First-principles data

CaAl2Sb2O7 (space group R32, no. 155) was studied in DFT (r2SCAN), where its m* of holes parallel to the (001) plane equals 4.5 m_e and its m_h* along c equals 1.2 m_e.

Within hybrid DFT (HSE06), Cs3SnPSe7 (space group P-1, no. 2) is found to have a calculated bandgap of 2.43 eV. In experiments on it, the band gap is 2.09 eV (triclinic).

YPd4Cu3 (space group P4/mmm, no. 123) was studied in DFT (r2SCAN) (remark: metallic, and in good metals electrons carry most of the heat), where its ratio of bulk to shear moduli (K/G) equals 3.13, its longitudinal sound velocity v_L equals 4.58 km s⁻¹, its S-wave velocity V_S equals 2.17 km s⁻¹, its mean acoustic wave velocity equals 2.44 km s⁻¹, its Debye temp. equals 295 K and its κ_min equals 0.82 W/mK.

CaLa2Se4 (space group I-42d, no. 122) was studied in r²SCAN+rVV10, where its conduction-band density-of-states effective mass equals 0.68 m_e, its conduction band effective density of states N_c at 300 K equals 1.4e+19 cm^-3, its energy separation to the next conduction band equals 0.04 eV, its hole effective mass m_h* equals 0.86 m_e, its m_dh* equals 2.0 m_e and its effective density of states in the valence band at 300 K equals 6.9e+19 cm^-3.

Within DFT (r2SCAN), YPt5Al2 (space group I4/mmm, no. 139) is found to have an Y 4d partial density of states at the Fermi level per eV per Y atom of 0.16, a Pt 5d partial density of states at the Fermi level per eV per Pt atom of 0.15 and an Al 3p partial density of states at the Fermi level per eV per Al atom of 0.17.

Fr2TlAuCl6 (space group Fm-3m, no. 225) was studied in r²SCAN+rVV10, where its unscreened Drude plasma energy equals 1.87 eV, its energy of the lowest-lying plasmon equals 2.33 eV, its energy width of the transparent range above the plasmon equals 1.23 eV, its Q_LSP (−ε′/ε″) at 633 nm equals 0.34, its solar absorptance α_s (opaque) equals 70 % and its daylight transmittance of a 10 nm film equals 83 %.

Within DFT (r2SCAN), Ni12Sn3As (space group P4/mmm, no. 123) is found to have an interband ε_2 at 0.5 eV of 35, an interband ε_2 at 0.75 eV of 62, an interband ε_2 at 1 eV of 77, an interband ε_2 at 1.25 eV of 63, an interband ε_2 at 1.5 eV of 48 and an interband ε_2 at 2 eV of 19.

Within r²SCAN+rVV10 shifted to the HSE06 gap, KNaIn2Br4 (space group P2/m) is found to have a long-wavelength refractive index of 2.00, a clamped-ion dielectric permittivity ε(∞) of 4.00, a 589 nm refractive index of 2.10, a long-wavelength refractive-index anisotropy of 0.038, a birefringence at 589 nm of 0.043 and an Abbe coefficient of 14.

Ba2Ti6O11N2 (space group Cm, no. 8) was studied in DFT (r2SCAN), where its conduction-band density-of-states effective mass equals 7.8 m_e, its conduction band effective density of states N_c at 300 K equals 5.5e+20 cm^-3, its energy separation to the next conduction band equals 0.06 eV, its hole effective mass m_h* equals 5.7 m_e, its m_dh* equals 4.9 m_e and its effective density of states in the valence band at 300 K equals 2.7e+20 cm^-3.

Within DFT (r2SCAN), Ca3PdP2 (space group Pnma, no. 62) is found to have a conduction-band density-of-states effective mass of 2.0 m_e, a conduction band effective density of states N_c at 300 K of 7.3e+19 cm^-3, an energy separation to the next conduction band of 0.00 eV, a hole effective mass m_h* of 0.55 m_e, a m_dh* of 2.1 m_e and an effective density of states in the valence band at 300 K of 7.7e+19 cm^-3.

ScCo2Al (space group Fm-3m, no. 225) was studied in DFT (r2SCAN), where its Sc 3d partial density of states at the Fermi level per eV per Sc atom equals 0.23, its Co 3d partial density of states at the Fermi level per eV per Co atom equals 0.31 and its Al 3p partial density of states at the Fermi level per eV per Al atom equals 0.22.

Within DFT (r2SCAN), Sr2Al2Ge3 (space group C2/m, no. 12) is found to have an unscreened Drude plasma energy of 2.16 eV, a lowest principal unscreened plasma frequency of 1.43 eV, an energy of the lowest-lying plasmon of 13.11 eV, a solar absorptance α_s (opaque) of 60 %, a daylight transmittance of a 10 nm film of 30 % and a width of the photon-energy range with hyperbolic dispersion of 0.00 eV.

Within r²SCAN+U+rVV10, CrH2P3O10·2H2O (space group P2/c, no. 13) is found to have a magnetic moment per atom of 0.14 μB/atom.

Within DFT (r2SCAN), Zr3VFe4 (space group P4/mmm, no. 123) is found to have an unscreened Drude plasma energy of 4.81 eV, a lowest principal unscreened plasma frequency of 4.15 eV, an energy of the lowest-lying plasmon of 17.15 eV, a solar absorptance α_s (opaque) of 42 %, a daylight transmittance of a 10 nm film of 23 % and a width of the photon-energy range with hyperbolic dispersion of 0.00 eV.

Pb3In2Br8 (space group C2/m) was studied in hybrid DFT (HSE06), where its calculated minimum direct band gap equals 2.92 eV, its bandgap calculated with spin–orbit coupling (SOC) equals 2.47 eV and its calculated minimum direct band gap with spin-orbit coupling equals 2.47 eV.

Within r²SCAN+rVV10, Cs2KSn2Br7 (space group I4/mmm, no. 139) is found to have a heat of formation of -1.41 eV atom⁻¹.

Sc8C4O (space group R-3m, no. 166) was studied in DFT (r2SCAN), where its average volume per atom equals 15.7 Å³/atom.

Within DFT (r2SCAN), Y2Ni2Au (space group P4/mbm, no. 127) is found to have a CIELAB lightness L* of 81, a CIELAB a* (+ red, − green) of 0.00, a color parameter b* of 2 and a C* of 2.

K2Li2SiO4 (space group P-1, no. 2) was studied in hybrid DFT (HSE06), where its calculated bandgap equals 5.90 eV.

Within DFT (r2SCAN), Ba3LaAu4 (space group P4/mmm, no. 123) is found to have a shear modulus of 16.4 GPa, a modulus of elasticity of 43.7 GPa, a Poisson's ratio σ of 0.33, a theoretical density of 9.13 g/cc, a bulk modulus of 42.6 GPa and a universal anisotropy index (5G_V/G_R + K_V/K_R − 6) of 0.18.

Within r²SCAN+U, TlMgNpCl6 (space group P-31c, no. 163) is found to have a heat of formation of -2.03 eV atom⁻¹.

MgAu6Zn5 (space group Cmmm, no. 65) was studied in DFT (r2SCAN), where its average interband ε₂ between 800 and 2500 nm equals 23.

Within DFT (r2SCAN), La2Ag4In5 (space group Immm, no. 71) is found to have a stiffness coefficient c11 of 109 GPa, a stiffness coefficient c12 of 47.2 GPa, a stiffness coefficient c13 of 45.8 GPa, a stiffness coefficient c22 of 70.9 GPa, a stiffness coefficient c23 of 45.4 GPa and a stiffness coefficient c33 of 137 GPa.

Within DFT (r2SCAN), Y3BiS2 (space group P-3m1, no. 164) is found to have a magnitude of the S quadrupole coupling constant of 2.13 MHz and a position of the highest-frequency peak in the sulfur NQR spectrum of 1.07 MHz.